First-principles data

high-temperature monoclinic bismuth(III) phosphate / AFQMC on cohesion (against r2SCAN) / AFQMC correction to the cohesive energy: -0.01 eV per atom
InF3 (indium(III) fluoride) (R-3c, rhombohedral) / AFQMC on cohesion (against r2SCAN) / AFQMC correction to the cohesive energy: -0.01 eV per atom
HgZnSe2 (R3m, rhombohedral) / AFQMC on cohesion (against r2SCAN+rVV10) / AFQMC correction to the cohesive energy: -0.13 eV per atom
RaSiN2 (Cmce, orthorhombic) / AFQMC on cohesion (against r2SCAN) / AFQMC correction to the cohesive energy: 0.06 eV per atom
MgInGaSe4 (I-4, tetragonal) / AFQMC on cohesion (against r2SCAN+rVV10) / AFQMC correction to the cohesive energy: -0.09 eV per atom
RbNa2P (Pmmn, orthorhombic) / AFQMC on cohesion (against r2SCAN+rVV10) / AFQMC correction to the cohesive energy: -0.08 eV per atom
wurtzite-derived Mg2SbN3 (Cmc21) / AFQMC on cohesion (against r2SCAN) / AFQMC correction to the cohesive energy: 0.03 eV per atom
Ag2MgSnS4 (P-42m) / AFQMC on cohesion (against r2SCAN) / AFQMC correction to the cohesive energy: 0.05 eV per atom
CdGeO3 ilmenite (R-3) / AFQMC on cohesion (against r2SCAN) / AFQMC correction to the cohesive energy: 0.02 eV per atom
antifluorite dipotassium sulfide / AFQMC on cohesion (against r2SCAN+rVV10) / AFQMC correction to the cohesive energy: -0.08 eV per atom
wurtsalt ZnZrN2 / AFQMC on cohesion (against r2SCAN) / AFQMC correction to the cohesive energy: 0.13 eV per atom
Rb2NaP (P63/mmc, hexagonal) / AFQMC on cohesion (against r2SCAN+rVV10) / AFQMC correction to the cohesive energy: -0.11 eV per atom
LiAl5S8 (F-43m, cubic) / AFQMC on cohesion (against r2SCAN) / AFQMC correction to the cohesive energy: 0.12 eV per atom
Cs2SnI6 (cesium hexaiodostannate(IV)) (Fm-3m, cubic) / AFQMC on cohesion (against r2SCAN+rVV10) / AFQMC correction to the cohesive energy: -0.02 eV per atom
AlSiCN (P3m1) / AFQMC on cohesion (against r2SCAN) / AFQMC correction to the cohesive energy: 0.04 eV per atom
BeSeO4 (beryllium selenate) (I-4, tetragonal) / AFQMC on cohesion (against r2SCAN) / AFQMC correction to the cohesive energy: -0.03 eV per atom